Simulation summary

GFN1-xTB (tight binding) run on beta1-trinickel silicide, [110] axis strained uniaxially by -1.6% finished: atomic volume = 13 Å³ per atom
DFT-PBE run on LuCu2Si2 (I4/mmm), on the lattice of CaCu2Si2 finished: D(E) averaged from about 0.2 eV below to about 0.2 eV above EF = 0.251 states/eV per atom
MEAM (force field) run on γ-TiAl (P4/mmm), +1.5% biaxial strain in the (001) plane finished: lowest Γ-point phonon frequency excluding acoustic modes (imaginary reported as negative) = 240.4 1/cm
DFT-r2SCAN run on zinc-blende GaAs (F-43m), -1% uniaxial strain along [110] finished: strain energy = 0.909 meV/atom, uniaxial normal stress (compression negative) = -1.223 GPa
PET-OMAD-S (machine-learned potential) run on calcium acetylide (I4/mmm, No. 139), under biaxial strain of +1.6% in the (100) plane finished: lowest Γ-point phonon frequency excluding acoustic modes (imaginary reported as negative) = 218.8 1/cm
DFT-PBEsol run on ZrSiC2 (R3m), +2.25% uniaxial strain along [0001] finished: a-axis length = 3.268 Å, c-axis lattice parameter = 17.26 Å, ρ_calc = 4.472 g cm⁻³, mean nearest-neighbour distance = 1.985 Å, shortest C nearest-neighbour distance = 1.924 Å, distance from carbon to the furthest atom in its first coordination sphere = 2.118 Å
DFT-r2SCAN run on NbSiC₂ (R3m, No. 160) finished: a-axis length = 3.202 Å, c-axis lattice parameter = 16.63 Å, ρ_calc = 4.893 g cm⁻³, mean nearest-neighbour distance = 1.960 Å
DFT-PBEsol run on NbV₂B₆ (R3̄m, No. 166) finished: polycrystalline P-wave velocity = 10.22 km s⁻¹, polycrystalline transverse sound velocity = 6.337 km s⁻¹, Debye characteristic temperature from elastic data = 1031 K